First-principles data

When a 2D sheet of In₂SSb₆Se₆Te₅ is calculated with rev-vdW-DF2 (remark: doubtful: it includes the strain energy of another functional's geometry), the energy of mixing from InSb3Se3Te3 and InSb3Se3S3 as such sheets is 16.62 meV/atom.